Formula	Space group	System	Method	Result
FrLiPo	P4/nmm, No. 129	-	HSE06	E_f -1.0 eV/atom
cesium palladium bromide CsPdBr3	C2/m, No. 12	(010)-oriented surface, thickness t = 16.1 Å	HSE06	calculated minimum direct energy gap 2.796 eV